Within GGA-PBEsol, Hf₀.₅Zr₀.₅O₂ in the antipolar orthorhombic phase, space group Pbca (No. 61) (epitaxially strained to the (001) plane of the polar phase at +3% biaxial strain, in its own lowest-energy orientation, single Hf₁₆Zr₁₆O₆₄ SQS) (remark: not checked against measurements) is found to have a shortest axis of the pseudocubic unit cell of 4.883 Å, an intermediate axis length of the pseudocubic unit cell of 5.185 Å and a longest pseudocubic lattice parameter of 5.400 Å.
Within HSE, YNiGa₄ (Cmcm, no. 63) (r²SCAN geometry, a < c < b setting) is found to have an average Fermi velocity of 8.58 ×10⁵ m/s.
H₂S/Ge(111)-(2×2) adatom/rest-atom reconstruction (bare) (associative (non-dissociative) adsorption at 0.60 nm⁻²) was studied in r2SCAN+rVV10 (remark: this method missed its lab check; at best metastable, as a reacted form is lower in r2SCAN+rVV10), where its adsorption energy, defined as E(adsorbate/surface) − E(surface) − E(free adsorbate) equals -0.31 eV.
Ge-H bond breaking in GeF₃-H (etchant: HF, solvent: water) (3 added explicit waters, c(etchant) = 1 mol/L, associative path instead of the lowest path located) was studied in DLPNO-CCSD(T)/CBS//B3LYP-D4 plus ωB97M-V/SMD solvation (remark: this method missed its lab check; rough, as a constrained structure stands in for a saddle; ωB97M-V's barriers for Ge and SiGe are far above those from measured etch rates), where its Gibbs free energy barrier at 25 °C (largest rise from the reactants or any preceding minimum) equals 117.4 kJ mol⁻¹.